Calculations on an ordered monolayer of the carboxylic acid C13H10O2 (R-COOH → RCOO* + ½ H2, R = biphenyl-4-yl) on clean Rh(111) with rev-vdW-DF2 (remark: this kind of calculation missed its lab check) yield a packing density with the lowest energy per molecule (out of 3.22, 4.02 and 4.6) of 4.60 molecules/nm².
Calculations on an Al atom (in AlHO; bonded to O, and to 3 O of the surface) of the adsorbed product of the step (O)2AlMe* + H2O → (O)2Al(OH)* + CH4 (earlier: AlMe3 monomer binds at O-H and loses Me as CH4, then the grafted group loses Me as CH4 to another O-H) on hydroxylated alpha-phase Al2O3 (0001) with 15.3 × 10¹⁴ bridging OH groups per cm² (at a coverage of 0.73/nm²) with r2SCAN ΔSCF on r2SCAN+rVV10 geometries (remark: its lab check passed, but had no case like this; the product may have lower forms) yield a core-level Al 2p3/2 binding-energy shift (relative to the substrate's own line) of 0.10 eV and an initial-state part of the Al 2p3/2 shift (relative to the substrate's own line) of -0.46 eV.
Calculations on Ir on Ge's site in rutile GeO2 (P42/mnm) with DD-RSH-CAM yield a distance from the Ir atom to its nearest neighbour, O (charge 0) of 1.94 Å, a displacement of the Ir atom from the lattice site (charge 0) of 0.01 Å, a distance from the Ir atom to its nearest neighbour, O (charge -1) of 2.00 Å and a displacement of the Ir atom from the lattice site (charge -1) of 0.00 Å.
With rev-vdW-DF2, we obtain for atomic Cu adsorbed on Al-terminated θ-CuAl2(001) precovered with 19.2 H per nm² (1.46 nm² cell) (remark: this method missed its lab check on clean surfaces; the surface itself rearranges) a change in adsorption energy from the clean surface (positive if weaker) of -0.60 eV.
Calculations on V_P near the Al2O3/InP(001) interface with In termination (1.9 Å into the InP from interface 2, the lower cation-terminated (001) face of InP against Al2O3, at a site bonded to 4 In) with HSE06 (remark: one site in one model; the defect moves or rebonds away from this site; includes a wider rearrangement of the stack; this method missed its lab check) yield an effective correlation energy U (charge +2) of -0.15 eV, an effective correlation energy U (charge +1) of 0.74 eV and an effective correlation energy U (charge 0) of 0.18 eV.
Calculations on a cerium atom occupying a beryllium lattice site (Ce_Be) in wurtzite beryllium oxide (P6_3mc) (each chemical potential set to the energy per atom of the pure element) with rev-vdW-DF2 with HSE06 band edges (remark: not checked against measurements) yield a formation energy with Fermi level in mid gap of 6.23 eV and a most stable charge with Fermi level in mid gap of 1 e.
With LAK on r2SCAN geometries, we obtain for an O atom (bonded to 1 In, 1 Ga and 2 Zn; 2.70 Å from the defect) at interstitial H (charge -1; as a hydroxyl; nearest metals Ga at 2.3 Å, Zn at 2.5 Å, In at 2.6 Å, In at 2.8 Å and Zn at 2.8 Å) in amorphous 3:1:2 indium-gallium-zinc oxide (remark: such values missed their lab check; a learned potential made the glass; it may ionize in a larger cell; metals trap two of the electrons, and in HSE06 such forms are almost never as stable as charge +1) a quadrupole coupling C_Q of ¹⁷O of -2.66 MHz.
Calculations on the aqueous equilibrium [Hg(C2H8N2)(H2O)4]²⁺ ⇌ [Hg(C2H8N2)(OH)]⁺ + 3 H2O + H⁺ (ligand, in any protonation state: ethylenediamine) with r2SCAN-D4/SMD//B3LYP-D4 with 12 explicit outer waters (remark: the same calculation in ωB97M-V/SMD missed its lab check; the method's mean absolute error on like measurements is 2.6 log units) yield a pKa at 25 °C of 0.9.
Calculations on the aqueous conversion of [MoO2(C3H2O4)(C3H3O4)(H2O)]⁻ (distorted octahedral, singlet, ligand bound by 3 carboxyl O, protonated at carboxyl O) to [MoO2(C3H2O4)(C3H3O4)]⁻ (octahedral, singlet, ligand bound by 4 carboxyl O, protonated at carboxyl O) (balanced by liquid water; ligand, in any protonation state: malonate) with r2SCAN-D4/SMD//B3LYP-D4 with no outer waters (remark: not checked against measurements) yield a standard Gibbs energy change at 25 °C of -1.0 kJ/mol.
With ωB97X-D3(BJ), we obtain for the reactant complex of the gas-phase abstraction Ir(Me-amd)(CO)2 + H → Ir(CH3NC(CH2)NCH3)(CO)2 + H2 (doublet; Me-amd: N,N'-dimethylacetamidinate) an entropy at 298 K and 1 bar relative to the separated reactants of -100.8 J/(mol K), a Ir-H distance (additional bond between the two reactants) of 1.63 Å, a Ir-H Mayer bond order (additional bond between the two reactants) of 0.86, a total Hirshfeld charge on the first reactant's atoms of 0.07 e and a net spin population on the first reactant's atoms of 0.86.
With rev-vdW-DF2, we obtain for the band of the bend of OH bonded to Si (mixed with the Si-O stretch of OH bonded to Si; 2 modes per cell) at the reacting site before the step O-SiMe3* + MgCp2 → O-Mg(C5H5)* + Si(C5H5)Me3 (earlier: SiMe3(NMe2) binds at O-H and loses NMe2 as HNMe2) on (101)-oriented alpha-cristobalite SiO2 with 4.9 Q3 Si-OH surface sites per nm² (1.6 nm² surface cell) (remark: not checked against measurements) an infrared intensity (per cell, field normal to the surface) of 210 km/mol.
With HSE06 on r2SCAN geometries, we obtain for an O atom (bonded to 2 In and 2 Zn; 3.38 Å from the defect) at an O vacancy with one H 2.3 Å away (charge -1; as H on metal; the missing O was bonded to 1 In and 3 Zn; the metals nearest to the vacant site are In at 1.5 Å, Zn at 1.7 Å, Zn at 1.9 Å, Zn at 2.4 Å and Zn at 3.4 Å) in amorphous InZnO_x (In/Zn = 1/1) (remark: such values missed their lab check; a learned potential made the glass; it may ionize in a larger cell; metals trap two of the electrons, and in HSE06 such forms are almost never as stable as charge +1) a quadrupole coupling C_Q of ¹⁷O of 2.92 MHz.
Calculations on the reaction Ru(tmm)(CO)3* + O* → Ru(CO)3* + CH2C(CH2)CH2O* on Ru(10-15) precovered with 8.9 O per nm² (1.69 nm² cell, tmm: trimethylenemethane) with RPBE//rev-vdW-DF2 (remark: the layer rearranges into a higher form than its reference, and a lower one may exist; an adsorbed state may be short-lived; the layer rearranges into a lower form than its reference; the layer has a lower arrangement that the search missed; the barrier may be far too high, as the path may not begin at the reactant's lowest pose; the search may have missed a lower arrangement of the layer; the barrier may be too low, as DFT didn't follow the whole path; DFT didn't follow the whole path) yield an activation barrier from the separately adsorbed reactants of 2.17 eV.
Calculations on an unsupported 1.07-nm-thick nanosheet with (11-20) faces, made of Al3Ir (P6_3/mmc) (5-layer slab) with PBEsol on rescaled r2SCAN geometries (remark: this method missed its lab check on elements' work functions) yield a work function of 4.63 eV.
Calculations on the TaC(100)-supported Mg_5 cluster (bare support) (most favorable lying-down configuration) with r2SCAN+rVV10 yield a shortest Mg-Mg distance within the cluster of 3.07 Å, a shortest distance to a surface C atom of 2.18 Å, a net Hirshfeld spin moment on the cluster of 0.0 μB and an adhesion energy against the free cluster frozen in this shape (positive if bound) of 8.51 eV.
With DD-r2SCAN, we obtain for a vacancy of P in zinc-blende GaP (F-43m) (net spin 0 μB at charge +1 and 1 μB at charge 0) (remark: one charge is never the lowest (negative U); such values missed their lab check) a relaxation energy (charge +1, from the geometry of charge 0) of 0.46 eV, a Huang Rhys factor (charge +1, from the geometry of charge 0) of 35, an effective phonon energy (charge +1, along the +1/0 configuration coordinate) of 13 meV, a relaxation energy (charge 0, from the geometry of charge +1) of 0.35 eV, a Huang Rhys factor (charge 0, from the geometry of charge +1) of 29 and an effective phonon energy (charge 0, along the +1/0 configuration coordinate) of 11 meV.
Calculations on a Ga atom (bonded to 4 O; 2.50 Å from the defect) at interstitial H (charge +1; as a hydroxyl; nearest metals Ga at 2.4 Å, Ga at 2.4 Å, Ga at 2.5 Å, Ga at 2.5 Å and Ga at 2.6 Å) in non-crystalline Ga2O3 with r2SCAN (remark: such values missed their lab check; a learned potential made the glass) yield a quadrupole coupling C_Q of ⁷¹Ga of -15.1 MHz and a field-gradient asymmetry η of 0.44.
With ωB97M-V//r2SCAN+rVV10, we obtain for the reaction Sn* + 4 F* + SiBr4(g) → Sn vacancy + SnF3Br(g) + SiFBr3(g) at a top Sn atom (originally bonded to 6 F) on SnF4(001) (1.65 nm² cell) (remark: r2SCAN+rVV10 missed its lab check on which materials etch) an overall reaction energy per atom removed of 3.13 eV.
With dielectric-dependent range-separated hybrid r2SCAN, we obtain for OH on As's site in free-standing monolayer arsenene (buckled honeycomb) (remark: such values missed their lab check) a transition level above valence band (+1/0) of 0.17 eV, a transition level below conduction band (+1/0) of 2.91 eV, a transition level relative to the vacuum level (+1/0) of -6.12 eV, a transition level above valence band (0/-1) of 2.25 eV, a transition level below conduction band (0/-1) of 0.83 eV and a transition level relative to the vacuum level (0/-1) of -4.05 eV.
Calculations on a C atom (in C8H20N2OTa; bonded to 2 H, N and C; C-N 1.46 Å, C-C 1.52 Å) of the adsorbed product of the step O-Ta(NtBu)(NEt2)2* + H2O → O-Ta(NtBu)(NEt2)(OH)* + HNEt2 (earlier: Ta(NtBu)(NEt2)3 binds at O-H and loses NEt2 as HNEt2) on a-Ta2O5 with OH coverage of 4.7 nm⁻² (at a coverage of 0.79/nm²) with r2SCAN ΔSCF on r2SCAN+rVV10 geometries (remark: its lab check passed, but had no case like this; one small patch, and a learned potential made the glass; the surface is metastable, as it has a lower form; the product may have lower forms) yield a core-level C 1s binding energy (from the vacuum level of the adsorbate-free surface, calibrated to one measured line) of 290.10 eV.
With optB88-vdW//rev-vdW-DF2, we obtain for the reaction Ru(acac)2* → Ru(acac)* + acac* on Al-terminated RuAl(100) precovered with 7.4 Al per nm² (1.61 nm² cell, acac: acetylacetonate) (remark: the same calculation in rev-vdW-DF2 missed its lab check on clean surfaces' barriers; the surface itself rearranges) a reverse activation barrier from the separately adsorbed products of 1.36 eV.
With HSE06, we obtain for Ga-site Cu with added H close to the a-SiO2/a-InGaZnO4 interface (2.8 Å into the a-InGaZnO4 from interface 1) (remark: one site in one model) a net spin moment (charge state +2) of 1 μB and a largest Hirshfeld spin of one atom, on Cu (charge state +2) of 0.75 μB.
With PBEsol on HSE06 geometries, we obtain for a hydrogen–zirconium defect pair (H_i–Zr_Al) in wurtzite aluminum nitride (P6_3mc) (charge -1, spin 1/2, about Cs symmetry, nucleus: Al with 4 N at 1.81 to 1.90 Å, 3.23 Å from the atom with the most spin, mean of 2 alike) (remark: the sign means little, as η is near 1) a quadrupole coupling eQVzz/h of ²⁷Al of 3.57 MHz.
With r2SCAN+rVV10, we obtain for the band of the umbrella of SiH3 bonded to Si (one mode per cell) at the reacting site after the step SiH3CH3(g) → SiH3* + CH3* (at two bonded surface atoms (bare Si and bare Si)) on otherwise hydrogen-terminated Si(110) surface (1.3 nm² surface cell) (remark: not checked against measurements; the product may have lower forms) an infrared intensity (per cell, field normal to the surface) of 95 km/mol.
With HSE06 on r2SCAN geometries, we obtain for an extra Zr atom in amorphous HfO2 (charge +4, Fermi level at mid-gap, mean over cells' lowest sites) (remark: not checked against measurements; a learned potential made the glass) a solution energy (against a free Zr atom) of -10.25 eV.
Calculations on the reaction SiH2Cl2* → SiH2Cl* + Cl* on Si-terminated PtSi(011) (axes b < a < c) precovered with 4.4 PF3 per nm² (supercell area of 1.58 nm²) with harmonic transition-state theory on r2SCAN+rVV10//rev-vdW-DF2 (remark: the same calculation in rev-vdW-DF2 missed its lab check on clean surfaces' barriers; the layer has a lower arrangement that the search missed; the surface itself rearranges; the layer rearranges into a higher form than its reference, and a lower one may exist; the search may have missed a lower arrangement of the layer) yield a log10 of the forward rate constant in s⁻¹ (200 °C) of 3.7, a log10 of the forward rate constant in s⁻¹ (300 °C) of 5.1, a log10 of the forward rate constant in s⁻¹ (400 °C) of 6.0 and a log10 of the reaction probability per collision from the gas (300 °C, if the layer doesn't block it) of -8.5.
Calculations on an extra La atom in amorphous Si4O5N2 (charge +1, mean over cells) with HSE06 on r2SCAN geometries (remark: not checked against measurements; a learned potential made the glass; a lower path may be missing) yield a barrier to migrate 10 Å from its lowest site of 4.12 eV.
With r2SCAN+rVV10//rev-vdW-DF2, we obtain for the deposition reaction Co2(CO)8 + SiH2Cl2 → Co2Si + 8 CO + 2 HCl (solid Co2Si, all other species gaseous) (remark: this method missed its lab check, putting depositions too far uphill) an electronic reaction energy of 6.82 eV, a reaction free energy with each gas at 1 bar (200 °C) of 0.94 eV, a reaction free energy with each gas at 1 bar (300 °C) of -0.18 eV and a reaction free energy with each gas at 1 bar (400 °C) of -1.29 eV.
Calculations on an O atom (neighbours Zn at 1.83 Å (which has 2 O), Zn at 1.91 Å (4 O), Zn at 1.96 Å (4 O); 3.29 Å from the defect) at an O vacancy holding one H (charge 0; as H on metal; the missing O was bonded to 2 Ga and 2 Zn; nearest metals Zn at 2.0 Å, Zn at 2.1 Å, Ga at 2.1 Å, Ga at 2.3 Å and Zn at 3.1 Å) in amorphous 1:3:6 indium-gallium-zinc oxide with r2SCAN (remark: a learned potential made the glass; this form is never the stable one in HSE06) yield a net s spin on the atom (in its PAW sphere) of 0.003 electrons and a net p spin on the atom (in its PAW sphere) of 0.059 electrons.
Calculations on nitrogen-doped CdTe (F-43m) with a dopant concentration of 9.0×10²⁰ atoms/cm³ (6.25% of the tellurium replaced) (ordered neutral dopants, r2SCAN+rVV10 lattice parameters of the pristine host, spin-orbit coupling neglected) with LAK on r2SCAN geometries (remark: the same calculation in HSE06 missed its lab check) yield a rise of the absorption edge (undoped host with as many holes in rigid bands) of 0.373 eV, an optical effective mass (undoped host with as many holes in rigid bands) of 0.643 m_e and a unscreened plasma energy (undoped host with as many holes in rigid bands) of 1.39 eV.
Calculations on S migration by the interstitial mechanism in MoSi2 (I4/mmm) (in the fastest direction, within the (001) plane, under 1 bar of S2, as if the solution stayed dilute and no compound formed) with r2SCAN+rVV10 + harmonic transition-state theory on rescaled r2SCAN geometries and vibrations (remark: not checked against measurements) yield a log10 of the permeability in atoms/(m s) (100 °C) of -75.6, a log10 of the permeability in atoms/(m s) (400 °C) of -34.3 and a log10 of the permeability in atoms/(m s) (800 °C) of -15.0.
With r2SCAN, we obtain for an O vacancy holding one H in amorphous In-Ge oxide (In:Ge = 5:1) (charge +1, with H bonded to In at 1.71 Å, and 2.56 Å from the nearest O) (remark: a learned potential made the glass; this method's wavenumbers just missed their lab check) a highest harmonic wavenumber of H of 1837 cm-1 and a Bader charge of H of -0.34 e.